First-principles data

| Crystal | Space group | Case | Theory | Remark | Result |
|---|---|---|---|---|---|
| reaction Ti(C2H4)CpCl2* → TiCpCl2* + C2H4* on Al-terminated Al3Ti(110) | - | - | optB88-vdW//rev-vdW-DF2 | the same calculation in rev-vdW-DF2 missed its lab check | forward barrier E_a,fwd, referenced to the adsorbed reactant 0.45 eV |
| low-density a-InGaZnO4 model with ρ = 4.75 g·cm⁻³ | - | Ga atom (bonded to 4 O at 1.82 to 1.91 Å), quenched, defect-free, sample ID 6 | r²SCAN with semicore states | such values missed their lab check; a learned potential made the glass | nuclear quadrupole coupling constant C_Q of ⁷¹Ga 18.3 MHz |
| alpha-cristobalite SiO2 (101) surface carrying 4.9 × 10¹⁴ NH2/cm² | - | gain peak (mostly the symmetric C-H stretch of CH3 bonded to N) in the infrared difference spectrum (after less before, reacting groups only, field normal to the surface, 20 cm-1 line width) of the step N-H* + Hf(NEtMe)4 → N-Hf(NEtMe)3* + HNEtMe, 1.6 nm² supercell | r²SCAN+rVV10 | such values missed their lab check in r2SCAN+rVV10; one of several forms of this termination; the product may have lower forms | harmonic vibrational wavenumber ν̃ 2923 cm-1 |
| Zr3Cu4Si6 | I4/mmm | r2SCAN structure | HSE06 + Boltzmann transport with a constant mean free path | the same calculation in r2SCAN missed its lab check; so anisotropic that a polycrystal's value can lie far from the mean | ordinary Hall coefficient R_0 at 295 K in a weak field parallel to a (negative for electron-like carriers) 6.96 ×10⁻¹⁰ m³/C; ordinary part of the weak-field Hall coefficient at 295 K for H//c (R_H < 0 if electron-like) 1.27 ×10⁻¹⁰ m³/C; directionally averaged low-field Hall coefficient R_0 at T = 295 K 5.07 ×10⁻¹⁰ m³/C |
| neutral C atom interacting with a neutral Re atom in vacuum | - | best candidate found for the electronic ground state | scalar-relativistic r²SCAN | - | energy of the next electron configuration found above the lowest at 0.2 Å separation 0.89 eV; energy of the next electron configuration found above the lowest at 0.25 Å separation 0.98 eV; energy of the next electron configuration found above the lowest at 0.8 Å separation 0.28 eV; energy of the next electron configuration found above the lowest at 0.9 Å separation 0.53 eV; energy of the next electron configuration found above the lowest at 1 Å separation 0.19 eV; energy of the next electron configuration found above the lowest at 1.1 Å separation 0.72 eV |
| amorphous Ga-Zn oxide (Ga:Zn = 1:5) | - | Zn atom (neighbours O at 1.94, 2.10 and 2.13 Å; H at 1.68 Å; nearest metal Zn at 2.71 Å; 1.68 Å from the defect) at interstitial H (charge -1; as H on metal; nearest metals Zn at 1.7 Å, Zn at 2.0 Å, Zn at 2.2 Å, Zn at 3.0 Å and Ga at 3.2 Å) | HSE06 on r²SCAN geometries | such values missed their lab check; a learned potential made the glass; usually not the lowest form at this charge | ⁶⁷Zn NQCC (C_Q) 24.9 MHz; quadrupolar asymmetry 0.45 |
| amorphous indium zinc oxide with an atomic In:Zn ratio of 2:1 | - | In atom (neighbours O at 2.08, 2.15, 2.18, 2.22, 2.29 and 2.34 Å; nearest metal In at 3.23 Å; 3.3 Å from the defect) at an O vacancy (charge +2; the missing O was bonded to 3 In and 1 Zn; nearest metals Zn at 1.9 Å, In at 2.1 Å, In at 2.4 Å, In at 2.9 Å and In at 3.3 Å) | HSE06 ΔSCF on r²SCAN geometries | not checked against measurements; a learned potential made the glass; includes a lasting rearrangement of the glass; without the cell's charged background, about 0.2 eV higher per unit of positive charge | XPS chemical shift ΔE_b of the In 3d level relative to its mean in the defect-free film 0.43 eV |
| atomic Br adsorbed on bare Cu(111) | - | coverage 1.14 per nm² | r²SCAN+rVV10 | - | shortest Br-Cu bond length between adsorbate and surface 2.49 Å |
| CHCHC(CHC)CHC on Co(0001) | - | - | r²SCAN+rVV10//rev-vdW-DF2 | the same calculation in rev-vdW-DF2 missed its lab check; its magnetic state may differ from rev-vdW-DF2's | formation energy relative to CH4(g) and H2(g) 9.28 eV |
| gas-phase dissociation Co(MeCp)2⁺ → Co(MeCp) + MeCp⁺ | - | - | ωB97M-V//ωB97X-D3(BJ) | not checked against measurements; the double hybrid and the other functionals disagree; a ground state's spin is unsure | dissociation energy D_0 6.26 eV |
| Al(CH3)2Cp adsorbed on Al/Co-terminated CoAl(110) | - | - | detailed balance with unit sticking on optB88-vdW//rev-vdW-DF2 | the same calculation in rev-vdW-DF2 missed its lab check on binding energies; some starts fell apart, so it may be short-lived | log10 k_des (s⁻¹) at 200 °C 3.6; log10 k_des (s⁻¹) at 300 °C 6.6; log10 k_des (s⁻¹) at 400 °C 8.6 |
| gas-phase reaction P(OtBu)3 + NH3 → P(NH2)(OtBu)2 + tBuOH | - | - | CCSD(T)//PBE0-D3(BJ) | not checked against measurements; the barrier from the reactants' complex may be much higher | enthalpy of activation at 298 K (one step, relative to separated reactants) 156.7 kJ mol⁻¹ |
| neutral Sn atom interacting with a neutral Pt atom in vacuum | - | lowest-energy state found, ratio of the interatomic potential to the unscreened nuclear repulsion | scalar-relativistic r²SCAN | not checked against measurements; lacks spin-orbit coupling, which matters here | screening function at an interatomic distance of 1.1 Å 0.00392; screening function at an interatomic distance of 1.2 Å 0.00275; screening function at an interatomic distance of 1.3 Å 0.00192; screening function at an interatomic distance of 1.4 Å 0.00130; screening function at an interatomic distance of 1.5 Å 0.000849; screening function at an interatomic distance of 1.6 Å 0.000519 |
| neutral Sc atom interacting with a neutral Pb atom in vacuum | - | lowest unrestricted SCF solution located | scalar-relativistic r²SCAN | - | ⟨S^2⟩ at 2.2 Å separation 0.88; ⟨S^2⟩ at 2.4 Å separation 1.16; ⟨S^2⟩ at 2.6 Å separation 1.91 |
| o-Hf0.5Zr0.5O2 (Pca2₁, polar) | - | (101) film, biaxial strain ε = +2%, one quasi-random cation arrangement in a Hf16Zr16O64 cell | HSE06 on r²SCAN+rVV10 geometries | not checked against measurements | theoretical band gap 5.63 eV |
| gas-phase dissociative electron attachment e⁻ + Ir(acac)2 → Ir(acac) + acac⁻ | - | acac: acetylacetonato | ωB97M-V//ωB97X-D3(BJ) | not checked against measurements | 0 K thermochemical threshold energy 2.33 eV |
| polar orthorhombic ZrO2 doped with 12.5% Ce (cation-site basis), dopant-ordered by filling adjacent cation planes perpendicular to the Pca2_1 c axis in turn | - | Pbcm-mediated uniform switching, O displaced through the metal planes, Zr28Ce4O64 supercell, no external stress | HSE06 on r²SCAN+rVV10 geometries | not checked against measurements | polarisation switching barrier 164.5 meV per formula unit |
| SiCl3CH3 adsorbate on the Ni/Si-terminated NiSi(111) facet | - | - | rev-vdW-DF2 | - | adsorbate C–H bond length 1.10 Å; adsorbate C–Si bond length 1.84 Å; max. Si-Cl bond length (adsorbate) 2.07 Å |
| rock-salt AlN co-doped with 4.17 at.% Be and 4.17 at.% Hf (cation basis) | - | no applied stress, one SQS realization with cell contents Al44Be2Hf2N48 | r²SCAN+rVV10 | not checked against measurements | cell length a 4.064 Å |
| a parallel bilayer of CdI2-type PbCl2 on InSe in AbbA AbC stacking | - | sites lettered from the bottom, anions in capitals, strained to a common lattice | HSE06-D3(BJ) on r²SCAN+rVV10 geometries | not checked against measurements; sensitive to the layer spacing, which this method didn't relax | interlayer sliding energy relative to the AbbA BcA registry 103.60 meV per unit cell |
| Mo(110) slab, initially bare, with H surface coverage of 14.3 atoms per square nanometre | - | surface unit cell of 0.84 nm² | r²SCAN+rVV10 | from a provisional projection | mean ICOHP per H-Mo bond, added H with 3 Mo neighbors -1.59 eV; mean hydrogen–molybdenum bond order (ICOBI) for added hydrogen bound to 3 Mo 0.23 |
| aqueous cleavage of the Si-Si bond of SiH3-SiH3 (a cluster model of silicon) by F⁻ with NH4⁺ | - | 3 more waters included explicitly, 1 mol dm⁻³ etchant with its components already associated, proceeds associatively | ωB97M-V/C-PCM//B3LYP-D4 | this method missed its lab check; the change with temperature is unreliable; rough, as its top isn't a saddle | log10 of the Eyring rate constant per bond (s⁻¹) at 80 °C and 1 M preassociated etchant -1.7 |
| Ag | Fm-3m, no. 225 | Cl interstitial (Cl_i) | LAK + defect scattering theory | - | Δρ_0/c in the dilute limit 6.64 μΩ cm per at.% |
| amorphous HfO2 with 6.7 OH per nm² | - | reaction O-H* + HfI4 → O-HfI3* + HI at a full inhibitor layer of trimethoxy(propyl)silane (bound by Si(nPr)(OMe)3 + H* → SiC5H13O2* + CH4O; 2.5 per nm²), 1.19 nm² cell | HSE06-D3(BJ)//r²SCAN+rVV10 | not checked against measurements; one patch of a glass that a learned potential made; the separated products may be too high | ΔE_r for non-interacting reactants going to non-interacting products -0.75 eV |
| surface reaction Zn(C2H5)2_ads → Zn(C2H5)_ads + C2H5_ads on Ir(111) with a F precoverage of 11.6 × 10¹⁴ atoms/cm² | - | 1.03 nm² surface supercell | r²SCAN+rVV10//rev-vdW-DF2 | the same calculation in rev-vdW-DF2 missed its lab check on clean surfaces' barriers; a reactant or product has no intact minimum; further bonds break past the saddle | apparent activation energy relative to the gas-phase reactant -3.39 eV |
| gaseous Ru(allyl)Cl(CO)2⁺ | - | doublet, cation of: (allyl)dicarbonylchlororuthenium | ωB97X-D3(BJ) | - | Hirshfeld partial charge on ruthenium 0.50 e; net charge on the allyl group from Hirshfeld population analysis 0.30 e; Hirshfeld partial charge on chlorine -0.10 e; lowest Hirshfeld charge on any carbonyl ligand 0.13 e; max. signed Hirshfeld charge on one CO ligand 0.18 e; Hirshfeld spin population on the Ru atom 0.56 |
| single Pb atom on free-standing graphene with a six-atom vacancy (one ring removed) whose 6 edge atoms are each terminated by one H | - | activated state for permeation through the membrane | r²SCAN+rVV10 | - | sheet deformation energy 2.36 eV |
| amorphous In-Ga-Zn oxide (In:Ga:Zn = 3:1:2) | - | In atom (bonded to 6 O; to 5 O without the defect; 1.86 Å from the defect) at an O vacancy (charge +2; the missing O was bonded to 3 In and 1 Zn; nearest metals Zn at 1.9 Å, In at 1.9 Å, In at 2.6 Å, In at 2.9 Å and In at 3.0 Å) | HSE06 on r²SCAN geometries | such values missed their lab check, which had only other elements; a learned potential made the glass | ¹¹⁵In nuclear quadrupole coupling constant (C_Q) 191 MHz |
| Mo(CH3C(CH2)(CH3)N)* → Mo* + CH3C(CH2)(CH3)N* on the Si-terminated Mo5Si3(110) surface | - | - | rev-vdW-DF2 | this method puts whole depositions too far uphill | reaction energy with each species adsorbed separately 0.39 eV |
| gaseous MoCl5(OMe2)⁻ | - | triplet, anion of: pentachloro(dimethyl ether)molybdenum | PBE0-D3(BJ)//ωB97X-D3(BJ) | the singlet is spin-contaminated, so the true gap is probably about twice this | triplet-to-singlet electronic energy change 0.36 eV |
| a shorted capacitor of wurtzite GaN (0001) between Cr(110) electrodes | - | 8 cation planes thick, bcc Cr strained to fit the film, single domain, at the interface that the polarization points away from | r²SCAN+rVV10 | not checked against measurements; an interface reacted | areal density of contacts between nitrogen in the film and chromium in the electrode 36.5 per nm²; minimum distance between N in the film and Cr in the electrode 1.81 Å; average N–Cr contact length (N in the film, Cr in the electrode) 2.03 Å; areal density of contacts between gallium in the film and chromium in the electrode 31.9 per nm²; minimum distance between Ga in the film and Cr in the electrode 2.48 Å; average Ga–Cr contact length (Ga in the film, Cr in the electrode) 2.67 Å |
| Si-I | - | F interstitial complexed with substitutional Se (F_i–Se_Si), charge +1, C1 symmetry, local vibrational mode: the only one, mainly a stretch of Si-F | r2SCAN | - | ω_harm 817 cm-1; harmonic vibrational frequency (64-site supercell, single k-point) 824 cm-1; harmonic wavenumber for ²⁸Si → ³⁰Si substitution at a site 1.62 Å from the F atom of the defect 807 cm-1 |